## In3AlS4 (I-42m, tetragonal)
DFT-LDA results
calculated electronic band gap: 0.00 eV

## zinc-blende SiGe
DFT-LDA results
calculated Eg^dir: 2.132 eV

## PdPtNi2 (Cmmm, orthorhombic), on the lattice of FePtNi2
LDA (VWN) results
density of states N(E) averaged over approximately EF ± 0.2 eV: 1.725 states/eV per atom
average Fermi velocity: 2.507 10⁵ m/s
spin polarization near the Fermi level: -39.57 %
largest atomic spin magnetic moment: 0.528 μ_B

## Cs4BaBr6 (R-3c, rhombohedral)
GGA-PBEsol results
effective mass of electrons: 0.35 m_e

## NbWCo6 (P-6m2, hexagonal), +1.2% biaxial strain in the (0001) plane
GGA-PBE results
density of states N(E) averaged over approximately EF ± 0.2 eV: 0.959 states/eV per atom

## KBaZrNbO6 (F-43m, cubic), +1.6% biaxial strain in the (001) plane
GGA-PBEsol results
remark: doubtful
hole effective mass (harmonic mean over directions): 1.413 m_e

## Ca6Bi3Br2Cl (P31m)
PET-OMAD-S (machine-learned potential) results
average volume per atom: 35.3 Å³ per atom

## Fe2Pt2Co3 (I4/mmm)
MACE-MPA-0 (machine-learned potential) results
compression modulus: 195 GPa